Calculated properties

Compound & Symmetry & System & Theory & Result \\
\hline
triclinic AuPS4 & P-1 & scheme: MBD-FI, parts: chains & HSE06+MBD-FI & interchain E_b (HSE06+MBD-FI) 68 meV/Å \\
rhombohedral Na4PbTi3(CN2)8 & R-3m & double counting: fixed, bands: r2scan, kelvin: 600 & r²SCAN+DMFT at 600 K with a fixed double counting, paramagnetic & DMFT gap in the paramagnetic phase 0.0 eV; maximum persistent local moment μ_loc (one Cartesian component, paramagnetic DMFT) 0.49 Bohr magnetons; maximum DMFT instantaneous local moment √⟨m_z²⟩ 1.38 Bohr magnetons \\
monoclinic Ta4CuC & Cm & - & r2SCAN & ρ 14.81 g/cm³; signed distance to the hull of all other phases (positive above) 57 meV/atom; density of states at the Fermi level 0.57 per eV per atom \\
Co4BeSi8 & Pm-3m & double counting: fixed, bands: r2scan, kelvin: 600 & r²SCAN+DMFT at 600 K with a fixed double counting & DMFT magnetic-ion character of the band-edge states (lesser of the two edge values, 0 if there is no gap or a broad band defines it) 0.00 % \\
tetragonal Co6AlGe (100) & P4/mmm & - & r2SCAN & surface formation energy 1.96 J/m2 \\
orthorhombic SrCaSc2O5 & Pnma & - & r2SCAN & average volume per atom 13.1 A^3/atom \\
RhSi3 & C2/c & - & r2SCAN & net spin moment 0.00 μB per atom \\
orthorhombic Sc2Pd3PtGa2 & Pmc21 & - & r2SCAN & shear modulus G 38.9 GPa; elastic modulus 107 GPa \\